{"formula": "bixbyite yttrium oxide", "case": "titanium atom occupying an yttrium lattice site (TiY), charge 0, spin 1/2, on the Y site with 6 O at a mean 2.28 Å, about S6 symmetry, nucleus: Ti with 6 O at 2.14 to 2.16 Å, part of the defect and with the most spin", "xc": "DFT-HSE06", "remark": "transition-metal guests' couplings missed their lab check; the orbital term is left out, and may be large", "A_dip(⁴⁷Ti) (A∥ = A_iso + 2A_dip) [MHz]": -16.6}
{"formula": "monoclinic hafnium oxide", "sg": "P21/c", "case": "titanium atom occupying a hafnium lattice site next to a lutetium atom occupying a hafnium lattice site (TiHf–LuHf), charge 0, spin 1/2, about C1 symmetry, nucleus: Ti with 7 O at 1.82 to 2.24 Å, part of the defect, 2.08 Å from the atom with the most spin", "xc": "r2SCAN on HSE06 geometries", "remark": "transition-metal guests' couplings missed their lab check; the orbital term is left out, and may be large; in a test radical the isotropic part was over 25% off the all-electron value", "A_dip(⁴⁷Ti) (A∥ = A_iso + 2A_dip) [MHz]": -0.24}
{"formula": "4H-silicon carbide", "sg": "P63mc", "case": "titanium atom occupying a silicon lattice site next to a chlorine atom occupying a carbon lattice site (TiSi–ClC), 4H polytype, charge -1, spin 1, on the quasi-cubic site of C and the quasi-cubic site of Si, about Cs symmetry, nucleus: Ti with 4 C at 2.05 to 2.47 Å and 1 Cl at 2.37 Å, part of the defect and with the most spin", "xc": "r2SCAN on HSE06 geometries", "remark": "transition-metal guests' couplings missed their lab check; the orbital term is left out, and may be large; in a test radical the isotropic part was over 25% off the all-electron value", "A_dip(⁴⁷Ti) (A∥ = A_iso + 2A_dip) [MHz]": -4.29}
{"formula": "ordered Hf0.5Zr0.5O2", "sg": "Pc", "case": "titanium atom occupying a hafnium lattice site next to a carbon atom occupying an oxygen lattice site (TiHf–CO), polar orthorhombic phase, Hf and Zr in alternate (001) planes, charge +1, spin 1/2, on the O site with 2 Hf and 1 Zr at a mean 2.11 Å, about C1 symmetry, nucleus: Ti with 6 O at 1.96 to 2.33 Å and 1 C at 2.02 Å, part of the defect, 2.02 Å from the atom with the most spin", "xc": "DD-PBE0 on HSE06 geometries", "remark": "transition-metal guests' couplings missed their lab check; this charge is never the stable one; the orbital term is left out, and may be large", "A_dip(⁴⁷Ti) (A∥ = A_iso + 2A_dip) [MHz]": 0.39}